First-principles data

- monoclinic rhodium tin arsenide (Rh2SnAs) (No. 14): r2SCAN+rVV10 shear modulus 73 GPa, Young's modulus 190 GPa